DFT results

[DFT-PBEsol] Cs2AgGeBr5Cl [I4mm]: density of states N(E) averaged over approximately EF ± 0.2 eV = 0.119 states/eV per atom, polycrystalline shear modulus in the Voigt-Reuss-Hill approximation = 13.69 GPa, E_Hill = 35.81 GPa, C11 = 47.30 GPa, C12 = 25.55 GPa, C13 = 20.69 GPa
[DFT-PBEsol] Mn₃Si₄ [I4/mmm], AFM stacking of FM (100) layers: cell volume per atom = 10.9 Å^3/atom
[DFT-PBEsol] Ag₂Ba₃Sb₄ [C2/m]: a = 12.62 Å, length of lattice vector b = 4.866 Å, lattice parameter c = 9.598 Å, crystal density = 6.449 g cm⁻³, mean nearest-neighbour (NN) spacing = 2.997 Å, cell angle beta (conventional cell) = 103.2 °
[DFT-HSE06] CuNiEu₂As₂ [P-6m2]: magnetic moment = 2.32 μ_B/atom
[DFT-r2SCAN] W₂Hf₂C₃ [C2/m]: cell volume per atom = 12.6 Å^3/atom
[RPA@r2SCAN] ordered Zr₀.₅Ti₀.₅N [C2]: ΔHf = -1.76 eV/atom
[DFT-r2SCAN] Fe₂La₃Ge₂ [Immm]: density of states N(E) averaged over approximately EF ± 0.2 eV = 0.755 states/eV per atom
[DFT-PBEsol] PtCuOCl₂ [C2/c], in the PdPtOCl₂ lattice: density of states N(E) averaged over approximately EF ± 0.2 eV = 0.597 states/eV per atom
[MS0] Hg₂Mg₂S₃Se [R-3m]: ΔHf = -0.73 eV/atom
[PBE0] Pb₂CaSe₃ [I4/mmm]: computed minimum direct band gap = 2.081 eV
[evGW0@r2SCAN] scheelite calcium tungsten oxide, +3% strain applied along the [001] axis: computed band gap = 6.70 eV
[PBEsol+D3] ZnO [F-43m], +3.38% shear strain between [110] and [001]: total energy per atom referenced to zero strain = 2.101 meV/atom, shear component of the stress tensor = 1.923 GPa